First-principles data

Crystal & Symmetry & Case & Theory & Density of states N(E) averaged over approximately E_F ± 0.4 eV [states/eV per atom] \\
\hline
In3B2P2As3 & Cm, No. 8 & - & r²SCAN & 0.041 \\
Cr & Im-3m & Ga substituting for Cr, 1 in 32 & PBEsol & 0.728 \\